DFT results

lithium lanthanum orthosilicate (LiLaSiO4) (P21/c) | DFT-r2SCAN | occupation n_5d per La atom: 1.1 | VBM-referenced center of mass of the occupied La 5d partial DOS: -2.44 eV | occupation n_4f per La atom: 0.2 | VBM-referenced center of mass of the occupied La 4f partial DOS: -1.46 eV | occupation n_3p per Si atom: 0.9 | VBM-referenced center of mass of the occupied Si 3p partial DOS: -3.47 eV
LaMnFeSi2 (I-4m2) | DFT-r2SCAN | shear modulus of elasticity: 72.1 GPa | Young's modulus: 172 GPa | Poisson's ratio σ: 0.19 | density: 5.74 g cm⁻³ | B: 91.8 GPa | universal elastic anisotropy index: 0.29